DFT results

compound, space group, system, functional, remark, result
ZnO, -, "complex of silver incorporated on the zinc sublattice and sodium incorporated on the zinc sublattice, charge -1, spin 1/2, about Cs symmetry, nucleus: Zn with 4 O at 1.92 to 1.97 Å, 3.27 Å from the atom with the most spin, mean of 2 alike", HSE06, sensitive to the k-mesh, quadrupole coupling constant of ⁶⁷Zn -6.78 MHz; η 0.75; spin density integrated over the atom's Voronoi cell 0.002 electrons; PAW-sphere s spin population of the atom -0.002 electrons; atomic p spin population ρ_p (PAW sphere) -0.002 electrons; d-projected spin magnetization within the atom's PAW sphere 0.006 electrons
monoclinic InGaZnO4, P2/m, "iridium incorporated on the gallium sublattice, Ga and Zn ordered in rows, charge 0, spin 1, about Cs symmetry, nucleus: Zn with 4 O at 1.96 to 2.00 Å, 3.44 Å from the atom with the most spin, mean of 2 alike", PBEsol on HSE06 geometries, -, quadrupole coupling constant of ⁶⁷Zn 5.33 MHz; spin density integrated over the atom's Voronoi cell 0.016 electrons